Computed values

compound; space group; case; method; remark; result
ZrMg3; #194; neutral magnesium vacancy defect (VMg), 24-atom supercell, Zr-rich conditions; hybrid DFT (HSE06); doubtful: it includes the strain energy of another functional's geometry; E_form 2.14 eV
Zn2GeO4; #141; boron-for-germanium substitution (BGe), 1-in-4 replacement; vdW-DF2; -; substitution energy E_sub 1.27 eV
CuIr2Ti; #123; nickel-for-copper substitution (NiCu), 1-in-8 replacement; DFT-PBEsol; -; average DOS within approximately ±0.4 eV of the Fermi level 0.720 states/eV per atom
ZnPtSr; #129; -; hybrid DFT (HSE06); doubtful: it includes the strain energy of another functional's geometry; formation energy from the elements -0.73 eV per atom
MnTe2; #63; neutral antisite tellurium on the manganese sublattice (TeMn), 24 atoms/cell; PBEsol+DMFT; -; "largest persistent d-electron local moment in the paramagnet 3.406 μB; maximum instantaneous local moment of a d shell 3.584 μB"
inverse spinel Mn2NiO4; #74; -; DFT (r2SCAN); -; "length of lattice vector a 5.804 Å; lattice parameter b 5.922 Å; unit-cell parameter c 8.430 Å"
TaScO4; #30; -; DFT-PBEsol; -; median of the optical transition energies 7.066 eV
Ba4As; #221; -; DFT (r2SCAN); -; formation energy from the elements -0.58 eV per atom
Co3Ru; #164; (10-10) surface plane, t_film = 6.7 Å; DFT (r2SCAN); -; "average DOS within approximately ±0.2 eV of the Fermi level 0.911 states/eV per atom; spin polarization near the Fermi level -48.34 %; largest on-site spin moment 2.079 μB"
Ni2PtRu; #123; (110) surface plane, t_film = 5.6 Å; DFT (LDA); -; work function 5.45 eV
RuMgO4; #13; (001) surface plane, t_film = 10.1 Å; hybrid DFT (HSE06); -; VBM depth below vacuum 6.71 eV
La2IrGe; -; (100) film, about 11 Å thick (on the ordered crystal's own axes), with Y for the outermost La; hybrid DFT (HSE06); -; average DOS within approximately ±0.2 eV of the Fermi level 0.762 states/eV per atom
Ni3PdCo2Fe6; #10; neutral antisite nickel on the iron sublattice (NiFe) (next to 2 Co, 4 Fe, 5 Ni and 1 Pd), 24-atom supercell, referenced to the pure elements; DFT (r2SCAN); doubtful: it includes the strain energy of another functional's geometry; E_form -0.14 eV
Ta2CSeS; #10; -; OFR2; doubtful: it includes the strain energy of another functional's geometry; E_mix (ref. Ta2CS2 and Ta2CSe2, both R-3m) 0.077 meV atom⁻¹
PtZrSe2Te2; #8; two-dimensional crystal, 1L nanosheet; HSEsol; -; theoretical Eg^dir 1.138 eV
TiVSi4; C2/m; neutral Ti vacancy, 36-atom cell; DFT (r2SCAN); -; "mean radial displacement of the defect's first coordination shell (positive outward) -0.107 Å; largest atomic shift in the host crystal 0.213 Å"